{"compound": "Zr₂Co₂PSb", "space_group": "R3m", "method": "DFT-PBEsol", "formation enthalpy [eV per atom]": -0.91}
{"compound": "BaSr₂MnF₁₀", "space_group": "Cmcm", "method": "PBE+U", "formation enthalpy [eV per atom]": -3.48}